{"compound": "gas-phase dissociative ionization e⁻ + ZnH(NMe2) → Zn(NMe2) + H⁺ + 2 e⁻", "method": "B2GP-PLYP-D3(BJ)//ωB97X-D3(BJ)", "remark": "not checked against measurements", "0 K thermochemical threshold energy [eV]": 16.97}
{"compound": "a-In–Ga–Zn–O with cation ratio In:Ga:Zn = 1:3:2", "system": "Zn atom (bonded to 4 O; to 5 O without the defect; 2.32 Å from the defect) at an O vacancy holding two H (charge 0; as two H on metals; the missing O was bonded to 1 In, 1 Ga and 2 Zn; nearest metals Zn at 1.7 Å, Ga at 1.9 Å, Zn at 2.3 Å, In at 2.4 Å and Zn at 3.5 Å)", "method": "LAK on r²SCAN geometries", "remark": "such values missed their lab check; a learned potential made the glass", "zinc-67 quadrupolar coupling C_Q [MHz]": 28.1}
{"compound": "amorphous In-Ga-Zn oxide (In:Ga:Zn = 5:1:6)", "system": "In atom (neighbours O at 2.10, 2.11, 2.12, 2.14 and 2.18 Å; nearest metal Zn at 2.96 Å; 4.4 Å from the defect) at an O vacancy (charge +1; the missing O was bonded to 1 In and 3 Zn; nearest metals Zn at 1.8 Å, In at 2.0 Å, Zn at 2.5 Å, Zn at 2.8 Å and Zn at 3.7 Å)", "method": "HSE06 on r²SCAN geometries", "remark": "not checked against measurements; a learned potential made the glass; it may ionize in a larger cell; this method's Ga and In couplings were 30 to 70% too small in two measured radicals; the isotropic part lacks core polarization; this form is never the stable one in HSE06", "isotropic ¹¹⁵In HFCC [MHz]": 52.5, "¹¹⁵In A-tensor principal value (smallest by absolute value) [MHz]": 51.1, "second-strongest principal hyperfine coupling to the indium-115 nucleus [MHz]": 51.6, "A_max(¹¹⁵In) (hyperfine principal value of largest magnitude) [MHz]": 54.7}
{"compound": "pristine W(110)", "system": "reaction Ru(dmpd)2 → C14H21Ru* + H* (by C-H scission; Ru(dmpd)2 = bis(2,4-dimethylpentadienyl)ruthenium), 1.13 nm² surface unit cell, gas-phase pressure of 10 Pa", "method": "transition-state theory on rev-vdW-DF2//r²SCAN+rVV10", "remark": "this method missed its lab check on sticking probabilities; crowded by its periodic images; the adsorbed molecule has a nearly broken bond", "log10 of net reaction events per site per second at 150 °C, disregarding competing reactions": 4.2, "log10 of net reaction events per site per second at 250 °C, disregarding competing reactions": 4.1, "log10 of net reaction events per site per second at 350 °C, disregarding competing reactions": 4.1, "log10 of net reaction events per site per second at 450 °C, disregarding competing reactions": 4.1}
{"compound": "aqueous conversion of [Ag(H2O)5]⁺ (trigonal bipyramidal, singlet) to [Ag(H2O)4]⁺ (tetrahedral, singlet)", "system": "balanced with H2O(l)", "method": "ωB97M-V/SMD//B3LYP-D4 with no outer waters", "remark": "not checked against measurements; a structure keeps a stray imaginary mode", "standard Gibbs free energy change at 25 °C [kJ/mol]": -2.3}
{"compound": "methylated a-SiO2 (SiOCH model) with 2.8 Si-CH3 and 1.4 OH per nm²", "system": "bis(2,4-dimethylpentadienyl)ruthenium adsorbed on a full inhibitor layer of (dimethylamino)trimethylsilane (bound by SiMe3(NMe2) + H* → SiC3H9* + C2H7N; 0.7 per nm²), supercell area of 1.45 nm²", "method": "r²SCAN+rVV10", "remark": "not checked against measurements; one patch of a glass that a learned potential made; the slab may have a lower form", "non-dissociative adsorption energy (negative if bound) [eV]": -0.66}
{"compound": "bare Mo(110) as against amorphous Ta2O5 with 4.7 × 10¹⁴ OH/cm²", "system": "initial uptake of Mo(C6H6)2 with no inhibitor, partial pressure of the precursor: 10 Pa", "method": "transition-state theory on optB88-vdW//r²SCAN+rVV10 (no better than guessing on published processes)", "remark": "r2SCAN+rVV10 missed its lab check on sticking probabilities; first steps on ideal surfaces, not a film's selectivity; one patch of a glass that a learned potential made; the limits are for a further step that takes 1 s or no time; the slab has a lower form; this approach missed its lab check on selectivity; uptake on Mo(110) may be too high; uptake on Ta2O5 may be too low", "lower limit of log10 r_uptake(Mo(110)) − log10 r_uptake(Ta2O5) at 150 °C": 0.0, "lower limit of log10 r_uptake(Mo(110)) − log10 r_uptake(Ta2O5) at 250 °C": 4.1, "lower limit of log10 r_uptake(Mo(110)) − log10 r_uptake(Ta2O5) at 350 °C": 4.2, "maximum log10 ratio of uptake rates, Mo(110) over Ta2O5, at 150 °C (upper bound)": 4.1, "maximum log10 ratio of uptake rates, Mo(110) over Ta2O5, at 250 °C (upper bound)": 6.4, "maximum log10 ratio of uptake rates, Mo(110) over Ta2O5, at 350 °C (upper bound)": 8.2}
{"compound": "p(2×2) asymmetric-dimer structure of clean Si(100)", "system": "AsH3 adsorbed, 1.18 nm² surface unit cell, gas-phase pressure of 10 Pa", "method": "transition-state theory on r²SCAN+rVV10", "log10 of the equilibrium site occupancy (fraction of sites) by the intact molecule at 250 °C, neglecting reactions": -2.6}
{"compound": "In2O3 in the amorphous state", "system": "O atom (bonded to 3 In; 3.35 Å from the defect) at an O vacancy (charge +2; the missing O was bonded to 3 In; nearest metals In at 2.2 Å, In at 2.6 Å, In at 2.7 Å, In at 3.4 Å and In at 3.7 Å)", "method": "r²SCAN", "remark": "not checked against measurements; a learned potential made the glass; includes a lasting rearrangement of the glass; without the cell's charged background, about 0.2 eV higher per unit of positive charge; with the core hole its sign may differ", "initial-state O 1s binding energy relative to the average for oxygen in the defect-free film [eV]": 0.13, "O 1s BE shift (initial state only, same atom, defective minus pristine) [eV]": 0.28}
{"compound": "Ca-doped, O-deficient Pca2_1 Hf0.5Zr0.5O2 with Ca on 3.12% of cation sites and O vacancies on 1.56% (charge-compensating) plus 3.12% (uncompensated) of the O sites", "system": "no applied stress, one SQS realization with cell contents Zr16Hf15CaO61", "method": "DFT-LDA", "remark": "not checked against measurements", "a [angstrom]": 5.174, "lattice constant b [angstrom]": 5.000, "cell parameter c [angstrom]": 5.028}
{"compound": "gaseous WF5(NEt2)", "system": "name: (diethylamido)pentafluorotungsten", "method": "binary-encounter-Bethe (BEB) theory on Hartree-Fock orbitals with an ωB97M-V threshold", "remark": "not checked against measurements; Hartree-Fock's electronic state may differ from DFT's", "total ionisation cross section σ_ion for 70 eV electrons [Å²]": 18.1, "total ionisation cross section σ_ion for 100 eV electrons [Å²]": 18.9, "total ionisation cross section σ_ion for 200 eV electrons [Å²]": 16.6, "total ionisation cross section σ_ion for 500 eV electrons [Å²]": 10.5, "total ionisation cross section σ_ion for 1000 eV electrons [Å²]": 6.61}
{"compound": "H interstitial in amorphous Ga2O3", "system": "S5 (180-atom structural model)", "method": "HISS + transition-state theory with r²SCAN prefactors", "remark": "a learned potential made the glass; the activation energy is too high, to judge by measurements", "log10 diffusion coefficient (cm²/s) of the defect with charge +1 at T = 100 °C": -21.4, "log10 diffusion coefficient (cm²/s) of the defect with charge +1 at T = 200 °C": -17.2, "log10 diffusion coefficient (cm²/s) of the defect with charge +1 at T = 300 °C": -14.4, "log10 diffusion coefficient (cm²/s) of the defect with charge +1 at T = 400 °C": -12.5}
{"compound": "amorphous In-Zn mixed oxide with a molar In-to-Zn ratio of 1:2", "system": "In atom (neighbours O at 2.03, 2.08 and 2.13 Å; nearest metal Zn at 2.66 Å; 3.22 Å from the defect) with the most spin in its sphere at an O vacancy holding one H (charge 0; as H on metal; the missing O was bonded to 3 Zn; nearest metals Zn at 1.6 Å, Zn at 1.7 Å, Zn at 2.8 Å, Zn at 3.1 Å and In at 3.2 Å)", "method": "LAK on r²SCAN geometries", "remark": "a learned potential made the glass; this form is never the stable one in HSE06", "integrated s spin density within the atom's PAW sphere [electrons]": 0.062, "p-electron spin moment of the atom within its PAW sphere [electrons]": 0.092, "d spin density integrated over the atom's PAW sphere [electrons]": 0.011}
{"compound": "nickel disilicide (NiSi2)", "space_group": "Fm-3m", "system": "suspended (111)-oriented film, 1.55 nm in thickness,, atomic layers: 15, termination: Si on Ni (both faces), unrelaxed first interlayer spacing: 0.78 Å, temperature: 300 K, current direction: [1-21]", "method": "r²SCAN", "remark": "not checked against measurements", "conductance per unit width in the ballistic limit (Fermi energy shifted by -0.2 eV) [G₀/nm]": 7.32, "conductance per unit width in the ballistic limit (Fermi energy shifted by -0.1 eV) [G₀/nm]": 8.16, "conductance per unit width in the ballistic limit (Fermi energy shifted by +0.1 eV) [G₀/nm]": 10.7, "conductance per unit width in the ballistic limit (Fermi energy shifted by +0.2 eV) [G₀/nm]": 10.1}
{"compound": "indium gallium zinc oxide (ZnInGaO4)", "space_group": "R3m", "system": "zirconium incorporated on the indium sublattice (ZrIn), ordered cell, q = +1, no phonon-electron scattering, n_def = 1e20 cm⁻³, isotropic average", "method": "HSE06 (partly with r²SCAN force constants) + T-matrix and Boltzmann transport", "remark": "the same calculation in r2SCAN missed its lab check on dopants that give free carriers; the defect's scattering is probably a little low; the change in the bonds probably reaches beyond the atoms calculated; the real, disordered material conducts heat much less well", "κ_L (300 K, defect IFC perturbation only) [W m⁻¹ K⁻¹]": 23.6}
{"compound": "monoclinic HfO2", "space_group": "P21/c", "system": "interstitial Ti", "method": "r²SCAN", "remark": "the spin is unsure; a lower state may be missing", "local magnetic moment on the Ti atom in charge state +1, within its PAW sphere [μ_B]": 0.64, "local magnetic moment on the Ti atom in charge state -1, within its PAW sphere [μ_B]": 0.41}
{"compound": "interstitial H near the SiO2/Si(111) interface", "system": "9.0 Å on the Si side of interface 2, coordinated by 2 Si at charge +1 and by 1 Si at charge -1", "method": "HSE", "remark": "one site in one model; this method missed its lab check", "isotropic Si-29 hyperfine coupling constant of the atom with the largest spin density, charge state 0 [MHz]": -103.7}
{"compound": "gaseous CoOCl", "system": "name: chlorooxocobalt", "method": "ωB97X-D3(BJ)", "zero-point energy correction [eV]": 0.093}
{"compound": "scission of surface-bound CCHCO into surface-bound CHC and CO on Ir(111)", "method": "harmonic transition-state theory on RPBE//rev-vdW-DF2", "log10(k_f/s⁻¹) at 200 °C": 6.9, "log10(k_f/s⁻¹) at 300 °C": 8.1, "log10(k_f/s⁻¹) at 400 °C": 9.0, "log₁₀(k_−1/s⁻¹), reverse step, per site with θ = 1 for each reacting adsorbate, T = 300 °C": 2.2}
{"compound": "Zr + Au system (two neutral atoms in free space)", "system": "lowest state found, E(AB) − E(A) − E(B)", "method": "scalar-relativistic r²SCAN", "remark": "not checked against measurements", "E_int at R = 0.35 Å [eV]": 10626.9, "E_int at R = 0.4 Å [eV]": 7313.9, "E_int at R = 0.45 Å [eV]": 5117.3, "E_int at R = 0.5 Å [eV]": 3631.3, "E_int at R = 0.6 Å [eV]": 1968.6, "E_int at R = 0.7 Å [eV]": 1145.8}
{"compound": "single interstitial Ru atom in a-Si3N4", "system": "E_F halfway between the valence and conduction band edges", "method": "DD-PBE0 on r²SCAN geometries", "remark": "not checked against measurements; a learned potential made the glass; the guest binds to a flaw of the glass in some cells", "preferred charge state [e]": 0.00}
{"compound": "(0001) LaF3", "system": "reaction La* + 3 F* + 2 NH3(g) → La vacancy + LaF3(NH3)2(g) at a top La atom (originally bonded to 9 F), cell area 1.33 nm²", "method": "rev-vdW-DF2//r²SCAN+rVV10", "remark": "not checked against measurements", "overall reaction energy, normalised to the number of atoms removed [eV]": 3.66}
{"compound": "gas-phase reaction Co(iPr-fmd)2 → Co(iPr-fmd) + iPr-fmd", "system": "iPr-fmd: N,N'-diisopropylformamidinato", "method": "a collision-limit estimate on r²SCAN-D4//PBE0-D3(BJ)", "remark": "not checked against measurements", "upper limit of log10 k∞ (k∞ in s⁻¹) at 200 °C": -22.3, "upper limit of log10 k∞ (k∞ in s⁻¹) at 300 °C": -14.7, "upper limit of log10 k∞ (k∞ in s⁻¹) at 400 °C": -9.4}
{"compound": "Hf3Cu4Si2", "space_group": "P-62m", "system": "cell and coordinates from the r²SCAN meta-GGA", "method": "LAK + Boltzmann transport with a constant relaxation time", "remark": "the same calculation in r2SCAN missed its lab check on Hall coefficients for a constant mean free path; the mean Hall coefficient's sign depends on the scattering that is assumed", "ordinary R_H at 295 K (H ∥ a, low-field limit, negative if electron-like) [×10⁻¹⁰ m³/C]": -1.90, "low-field ordinary R_H (295 K, H ∥ c) [×10⁻¹⁰ m³/C]": 7.33, "direction-averaged ordinary low-field Hall coefficient R_H at 295 K (negative for electrons) [×10⁻¹⁰ m³/C]": 1.18}
{"compound": "Ru(EtCp)2 adsorbed on hydroxylated α-Al2O3(0001), with 15.3 bridging OH per nm²", "system": "intact molecule, surface coverage 0.73 nm^-2", "method": "RPBE-D3//r²SCAN+rVV10", "remark": "not checked against measurements", "E_ad (negative values indicate attraction to the surface) [eV]": -1.07}
{"compound": "zircon-type hafnium silicate", "system": "silicon antisite on the hafnium site (SiHf), charge +1, spin 1/2, about C1 symmetry, nucleus: Si with 5 O at 1.74 to 1.87 Å and 1 Si at 2.54 Å, part of the defect, 3.05 Å from the atom with the most spin", "method": "r²SCAN on HSE06 geometries", "remark": "a lower, rearranged state exists; the isotropic part lacks core polarization", "²⁹Si isotropic hyperfine coupling constant [MHz]": 1.25, "silicon-29 dipolar hyperfine coupling constant (A∥ − A_iso)/2 [MHz]": -0.31}
{"compound": "Ti-doped tetragonal HfO2 (P42/nmc) with 12.5% of the cation sites substituted", "system": "+2% biaxial strain relative to the polar phase's (001) plane, lowest-energy orientation for this phase, one Hf28Ti4O64 SQS cell", "method": "DFT-LDA", "remark": "not checked against measurements; the tetragonal cell is distorted, and is tetragonal only on average", "tr(ε_∞)/3": 5.30}
{"compound": "tantalum nitride (TaN)", "space_group": "P-6m2", "system": "WC structure, uniaxial tensile stress along [2-1-10] superimposed on a constant 2 GPa hydrostatic tension, stress and strain measured from the hydrostatically prestressed state", "method": "RPBE", "remark": "not checked against measurements", "tensile σ_ideal (first true-stress peak) [GPa]": 57.9, "engineering tensile strain at peak stress [%]": 25}
{"compound": "zinc oxide (ZnO)", "space_group": "P6_3mc", "system": "Na_Zn at the (0001) I1 stacking fault, charge state -1", "method": "HSE06 on r²SCAN geometries", "remark": "not checked against measurements", "dopant segregation energy at the site closest to the fault plane, taken from the side of the polar fault with the lower dopant energy, negative values meaning segregation is favored [eV]": 0.044, "minimum segregation energy over sites near the planar fault, for the side of the polar fault on which the defect has the lower energy, negative if bound to the fault [eV]": -0.006}
{"compound": "Si0.5Ge0.5(100)-(2×1):H surface (one H on each dimer atom) with 0.8 O per nm² then adsorbed", "system": "removal of one surface atom as SiH(g), cell area 1.23 nm²", "method": "RPBE//r²SCAN+rVV10", "remark": "not checked against measurements; a rebuilt layer, which a real surface needn't reach; an upper bound; one random arrangement of the alloy", "E_removal (easiest site found, any ligands from the surface) [eV]": 4.66}
{"compound": "gaseous SeMe(SH)⁺", "system": "doublet, cation of: methyl(sulfanyl)selenium", "method": "ωB97X-D3(BJ)", "Se–C distance [angstrom]": 1.931, "Se–S distance [angstrom]": 2.115, "C-Se-S bond angle [deg]": 97}
{"compound": "rutile tin dioxide", "system": "antimony incorporated on the tin sublattice (SbSn), defects of charge +1 at 1×10²⁰ cm⁻³, no scattering by free electrons or holes, mean over crystal directions", "method": "PBEsol (partly with r²SCAN force constants) + T-matrix and Boltzmann transport", "remark": "the same calculation in r2SCAN missed its lab check on dopants that give free carriers; the defect's scattering is probably a little low", "κ_L (300 K, defect IFC perturbation only) [W m⁻¹ K⁻¹]": 36.7}